DFT results

crystal	system	theory	remark	result
dissociation step Al(CH₃)₃(ad) → Al(CH₃)₂(ad) + CH₃(ad) on Ru(0001) precovered with 5.9 × 10¹⁴ CH₃/cm²	1.02 nm² cell	harmonic transition-state theory on r2SCAN+rVV10//rev-vdW-DF2	the same calculation in rev-vdW-DF2 missed its lab check on clean surfaces' barriers; the layer rearranges into a higher form than its reference, and a lower one may exist; may be too fast, as any rise to the separated fragments isn't counted	decadic logarithm of the forward rate coefficient in s⁻¹ at 200 °C 10.0; decadic logarithm of the forward rate coefficient in s⁻¹ at 300 °C 10.7; decadic logarithm of the forward rate coefficient in s⁻¹ at 400 °C 11.1; base-10 logarithm of the reaction probability per incident gas molecule at 300 °C, if not blocked by the layer 0.0
the reaction CH3C(CH)NC(CH3)(O)O* → CH3C(CH)N* + CH3C(O)O* on Cu(111)	-	harmonic transition-state theory on rev-vdW-DF2	this method missed its lab check on barriers	decadic logarithm of the forward rate coefficient in s⁻¹ at 200 °C 9.9; decadic logarithm of the forward rate coefficient in s⁻¹ at 300 °C 10.5; decadic logarithm of the forward rate coefficient in s⁻¹ at 400 °C 10.9; log10(k_rev/s⁻¹) at 300 °C, per site at unit coverages 1.8
the reaction Mo(CH2CHCH2)Cp(CO)* → Mo(CH2CHCH2)(CO)* + (Cp)* on Mo(321)	-	harmonic transition-state theory on rev-vdW-DF2	this method missed its lab check on barriers; the saddle is mainly another motion than the bond's breaking	decadic logarithm of the forward rate coefficient in s⁻¹ at 200 °C 10.7; decadic logarithm of the forward rate coefficient in s⁻¹ at 300 °C 11.0; decadic logarithm of the forward rate coefficient in s⁻¹ at 400 °C 11.3; log10(k_rev/s⁻¹) at 300 °C, per site at unit coverages 4.6
reaction SiF* + H* → HF* + Si* on Ir(211)	-	harmonic transition-state theory on RPBE//rev-vdW-DF2	-	log10 of the forward reaction rate per site in s⁻¹ at unit coverages and 200 °C -9.4; log10 of the forward reaction rate per site in s⁻¹ at unit coverages and 300 °C -5.3; log10 of the forward reaction rate per site in s⁻¹ at unit coverages and 400 °C -2.5; log10(k_rev/s⁻¹) at 300 °C, per site at unit coverages 11.1
SiCl₂F₂(ads) → SiClF₂(ads) + Cl(ads) on CoSi(100) with mixed Co/Si termination	-	harmonic transition-state theory on r2SCAN+rVV10//rev-vdW-DF2	the same calculation in rev-vdW-DF2 missed its lab check on barriers; an adsorbed state has a lower form, perhaps behind a barrier; DFT didn't follow the whole path; the slab's lower magnetic state isn't used	decadic logarithm of the forward rate coefficient in s⁻¹ at 200 °C 8.9; decadic logarithm of the forward rate coefficient in s⁻¹ at 300 °C 9.4; decadic logarithm of the forward rate coefficient in s⁻¹ at 400 °C 9.8
the reaction CCHCCHCO* → CHCCHC* + CO* on Rh(111)	-	harmonic transition-state theory on rev-vdW-DF2	this method missed its lab check on barriers	decadic logarithm of the forward rate coefficient in s⁻¹ at 200 °C 5.7; decadic logarithm of the forward rate coefficient in s⁻¹ at 300 °C 7.2; decadic logarithm of the forward rate coefficient in s⁻¹ at 400 °C 8.3; log10(k_rev/s⁻¹) at 300 °C, per site at unit coverages 0.8
Al(C₂H₅)₂Cl* fragmentation step giving Al(C₂H₅)Cl* + C₂H₅* on an IrAl(110) slab with an Al/Ir mixed termination	-	harmonic transition-state theory on r2SCAN+rVV10//rev-vdW-DF2	the same calculation in rev-vdW-DF2 missed its lab check on barriers	decadic logarithm of the forward rate coefficient in s⁻¹ at 200 °C 11.6; decadic logarithm of the forward rate coefficient in s⁻¹ at 300 °C 11.8; decadic logarithm of the forward rate coefficient in s⁻¹ at 400 °C 11.9; log10(k_rev/s⁻¹) at 300 °C, per site at unit coverages 8.5; base-10 logarithm of the reactive sticking coefficient at 300 °C 0.0
dissociation of adsorbed Al(C₂H₅)Br into adsorbed Al(C₂H₅) and an adsorbed Br atom on Al-terminated γ-TiAl(110)	-	harmonic transition-state theory on rev-vdW-DF2	this method missed its lab check on barriers	decadic logarithm of the forward rate coefficient in s⁻¹ at 200 °C 11.2; decadic logarithm of the forward rate coefficient in s⁻¹ at 300 °C 11.4; decadic logarithm of the forward rate coefficient in s⁻¹ at 400 °C 11.5; log10(k_rev/s⁻¹) at 300 °C, per site at unit coverages 12.0
conversion of surface-bound CH₃CH₂OH and N(CH₃)₂ into surface-bound HN(CH₃)₂ and CH₃CH₂O on W(110)	-	harmonic transition-state theory on RPBE//rev-vdW-DF2	-	log10 of the forward reaction rate per site in s⁻¹ at unit coverages and 200 °C 8.4; log10 of the forward reaction rate per site in s⁻¹ at unit coverages and 300 °C 9.2; log10 of the forward reaction rate per site in s⁻¹ at unit coverages and 400 °C 9.7; log10(k_rev/s⁻¹) at 300 °C, per site at unit coverages 3.6
MoNCl₂(ad) → MoNCl(ad) + Cl(ad) on β-Mo₂N(001) (Mo/N-terminated)	-	harmonic transition-state theory on rev-vdW-DF2	this method missed its lab check on barriers	decadic logarithm of the forward rate coefficient in s⁻¹ at 200 °C 8.5; decadic logarithm of the forward rate coefficient in s⁻¹ at 300 °C 9.3; decadic logarithm of the forward rate coefficient in s⁻¹ at 400 °C 9.8; log10(k_rev/s⁻¹) at 300 °C, per site at unit coverages 6.9
CCCHCC(ads) → CCCCC(ads) + H(ads) on CoAl(110) with mixed Al/Co termination	-	harmonic transition-state theory on RPBE//rev-vdW-DF2	-	decadic logarithm of the forward rate coefficient in s⁻¹ at 200 °C -3.9; decadic logarithm of the forward rate coefficient in s⁻¹ at 300 °C -0.9; decadic logarithm of the forward rate coefficient in s⁻¹ at 400 °C 1.2; log10(k_rev/s⁻¹) at 300 °C, per site at unit coverages 5.3
the reaction NiCp(NO)* → Ni(NO)* + (Cp)* on Al/Ni-terminated NiAl(110)	-	harmonic transition-state theory on rev-vdW-DF2	this method missed its lab check on barriers	decadic logarithm of the forward rate coefficient in s⁻¹ at 200 °C -3.7; decadic logarithm of the forward rate coefficient in s⁻¹ at 300 °C -0.8; decadic logarithm of the forward rate coefficient in s⁻¹ at 400 °C 1.2; log10(k_rev/s⁻¹) at 300 °C, per site at unit coverages 7.7; base-10 logarithm of the reactive sticking coefficient at 300 °C -0.5
scission of surface-bound Si(CH₃)₂(CHCH₂) into surface-bound Si(CH₃)(CHCH₂) and CH₃ on the Al termination of θ-CuAl₂(001)	-	harmonic transition-state theory on r2SCAN+rVV10//rev-vdW-DF2	the same calculation in rev-vdW-DF2 missed its lab check on barriers	decadic logarithm of the forward rate coefficient in s⁻¹ at 200 °C 0.1; decadic logarithm of the forward rate coefficient in s⁻¹ at 300 °C 2.3; decadic logarithm of the forward rate coefficient in s⁻¹ at 400 °C 3.9; log10(k_rev/s⁻¹) at 300 °C, per site at unit coverages 2.6
elementary step cyclo[C(CH₂CH₃)(SiI₂)CHCHCHCH]_ads → cyclo[C(CH₂CH₃)(SiI)CHCHCHCH]_ads + I_ads at the Si-terminated NiSi₂(111) surface	-	harmonic transition-state theory on optB88-vdW//rev-vdW-DF2	the same calculation in rev-vdW-DF2 missed its lab check on barriers	decadic logarithm of the forward rate coefficient in s⁻¹ at 200 °C 8.1; decadic logarithm of the forward rate coefficient in s⁻¹ at 300 °C 8.9; decadic logarithm of the forward rate coefficient in s⁻¹ at 400 °C 9.5; log10(k_rev/s⁻¹) at 300 °C, per site at unit coverages 3.5
surface step Al(CH₃)₂BrCl* + ScBr₂* → Al(CH₃)BrCl* + Sc(CH₃)Br₂* on the Al/Sc-terminated (111) face of Al₃Sc	-	harmonic transition-state theory on RPBE//rev-vdW-DF2	the saddle is only one stage's, and another may be higher; DFT didn't follow the whole path	log10 of the forward reaction rate per site in s⁻¹ at unit coverages and 200 °C 2.2; log10 of the forward reaction rate per site in s⁻¹ at unit coverages and 300 °C 4.1; log10 of the forward reaction rate per site in s⁻¹ at unit coverages and 400 °C 5.4; log10(k_rev/s⁻¹) at 300 °C, per site at unit coverages 2.2
reaction TiCpCl* → TiCl* + (Cp)* on Si-terminated TiSi(210) (axes b < c < a)	-	harmonic transition-state theory on optB88-vdW//rev-vdW-DF2	the same calculation in rev-vdW-DF2 missed its lab check on barriers; DFT didn't follow the whole path	decadic logarithm of the forward rate coefficient in s⁻¹ at 200 °C -3.7; decadic logarithm of the forward rate coefficient in s⁻¹ at 300 °C -0.7; decadic logarithm of the forward rate coefficient in s⁻¹ at 400 °C 1.4; log10(k_rev/s⁻¹) at 300 °C, per site at unit coverages 11.1
CH₃CCH₃* decomposition to CH₃CCH₂* + H* on the Si termination of C49-TiSi₂(021) in the a < c < b cell setting	-	harmonic transition-state theory on r2SCAN+rVV10//rev-vdW-DF2	the same calculation in rev-vdW-DF2 missed its lab check on barriers	decadic logarithm of the forward rate coefficient in s⁻¹ at 200 °C 9.1; decadic logarithm of the forward rate coefficient in s⁻¹ at 300 °C 9.8; decadic logarithm of the forward rate coefficient in s⁻¹ at 400 °C 10.3; log10(k_rev/s⁻¹) at 300 °C, per site at unit coverages 5.6
reaction Ti(CH3)2(Cp)* → Ti(CH3)(Cp)* + CH3* on N/Ti-terminated TiN(100)	-	harmonic transition-state theory on RPBE//rev-vdW-DF2	-	decadic logarithm of the forward rate coefficient in s⁻¹ at 200 °C 1.4; decadic logarithm of the forward rate coefficient in s⁻¹ at 300 °C 3.5; decadic logarithm of the forward rate coefficient in s⁻¹ at 400 °C 5.0; log10(k_rev/s⁻¹) at 300 °C, per site at unit coverages 5.1
the reaction SiH3OCH(CH2N(CH3)2)(CH3)* → dmap* + SiH3* on Ni/Si-terminated NiSi(010) (axes b < a < c)	dmap: 1-dimethylamino-2-propoxide	harmonic transition-state theory on optB88-vdW//rev-vdW-DF2	the same calculation in rev-vdW-DF2 missed its lab check on barriers; the saddle has no imaginary mode on a rigid slab; the barrier may be too low, as DFT didn't follow the whole path; it probably has a faster way to split	decadic logarithm of the forward rate coefficient in s⁻¹ at 200 °C 12.9; decadic logarithm of the forward rate coefficient in s⁻¹ at 300 °C 12.9; decadic logarithm of the forward rate coefficient in s⁻¹ at 400 °C 12.8; base-10 logarithm of the reactive sticking coefficient at 300 °C 0.0
loss of one N(CH₃)₂ ligand from Al(N(CH₃)₂)2(Me-amd)* to give Al(N(CH₃)₂)(Me-amd)* + N(CH₃)₂* on RhAl(110) (Al/Rh-terminated)	Me-amd: N,N'-dimethylacetamidinate	harmonic transition-state theory on rev-vdW-DF2	this method missed its lab check on barriers; the barrier may be far too high, as the path may not begin at the reactant's lowest pose	decadic logarithm of the forward rate coefficient in s⁻¹ at 200 °C 5.4; decadic logarithm of the forward rate coefficient in s⁻¹ at 300 °C 7.0; decadic logarithm of the forward rate coefficient in s⁻¹ at 400 °C 8.0; log10(k_rev/s⁻¹) at 300 °C, per site at unit coverages 1.8; base-10 logarithm of the reactive sticking coefficient at 300 °C 0.0
the reaction MoO2Cl2* → MoO2Cl* + Cl* on Si-terminated Mo5Si3(110)	-	harmonic transition-state theory on optB88-vdW//rev-vdW-DF2	the same calculation in rev-vdW-DF2 missed its lab check on barriers; the barrier may be too low, as DFT didn't follow the whole path; it probably has a faster way to split	decadic logarithm of the forward rate coefficient in s⁻¹ at 200 °C 8.8; decadic logarithm of the forward rate coefficient in s⁻¹ at 300 °C 9.6; decadic logarithm of the forward rate coefficient in s⁻¹ at 400 °C 10.2; log10(k_rev/s⁻¹) at 300 °C, per site at unit coverages 2.0; base-10 logarithm of the reactive sticking coefficient at 300 °C 0.0
reaction Si2* → 2 Si* on Ru/Si-terminated CsCl-type RuSi(110)	-	harmonic transition-state theory on optB88-vdW//rev-vdW-DF2	the same calculation in rev-vdW-DF2 missed its lab check on barriers	decadic logarithm of the forward rate coefficient in s⁻¹ at 200 °C 5.4; decadic logarithm of the forward rate coefficient in s⁻¹ at 300 °C 6.8; decadic logarithm of the forward rate coefficient in s⁻¹ at 400 °C 7.8; log10(k_rev/s⁻¹) at 300 °C, per site at unit coverages 8.6
conversion of RhCl(CO)₂* + H* to Rh(CO)₂* + HCl* on the Si-terminated (011) slab of RhSi in the MnP structure (unit cell with b < a < c)	-	harmonic transition-state theory on r2SCAN+rVV10//rev-vdW-DF2	the same calculation in rev-vdW-DF2 missed its lab check on barriers	log10 of the forward reaction rate per site in s⁻¹ at unit coverages and 200 °C -1.2; log10 of the forward reaction rate per site in s⁻¹ at unit coverages and 300 °C 1.6; log10 of the forward reaction rate per site in s⁻¹ at unit coverages and 400 °C 3.6; log10(k_rev/s⁻¹) at 300 °C, per site at unit coverages 6.4
CH₃CH(CH₃)NCHCHNC(CH₂)CH₃(ads) → CH₃CH(CH₃)NCHCNC(CH₂)CH₃(ads) + H(ads) on Ni-terminated δ-Ni₂Si(100) (axes b < a < c)	-	harmonic transition-state theory on r2SCAN+rVV10//rev-vdW-DF2	the same calculation in rev-vdW-DF2 missed its lab check on barriers	decadic logarithm of the forward rate coefficient in s⁻¹ at 200 °C 5.3; decadic logarithm of the forward rate coefficient in s⁻¹ at 300 °C 7.0; decadic logarithm of the forward rate coefficient in s⁻¹ at 400 °C 8.2; log10(k_rev/s⁻¹) at 300 °C, per site at unit coverages 7.5; base-10 logarithm of the reactive sticking coefficient at 300 °C 0.0
surface reaction MoF₅* + Si* → MoF₄* + SiF* on the Si-terminated Mo₃Si(110) surface	-	harmonic transition-state theory on rev-vdW-DF2	this method missed its lab check on barriers; the path may rise further; only an estimate, as no saddle converged	log10 of the forward reaction rate per site in s⁻¹ at unit coverages and 200 °C 3.9; log10 of the forward reaction rate per site in s⁻¹ at unit coverages and 300 °C 5.4; log10 of the forward reaction rate per site in s⁻¹ at unit coverages and 400 °C 6.5
decomposition of surface-bound SiHCl₂ to surface-bound SiHCl and chlorine adatom on Ni(111)	-	harmonic transition-state theory on rev-vdW-DF2	this method missed its lab check on barriers	decadic logarithm of the forward rate coefficient in s⁻¹ at 200 °C 12.0; decadic logarithm of the forward rate coefficient in s⁻¹ at 300 °C 12.1; decadic logarithm of the forward rate coefficient in s⁻¹ at 400 °C 12.1; log10(k_rev/s⁻¹) at 300 °C, per site at unit coverages 7.6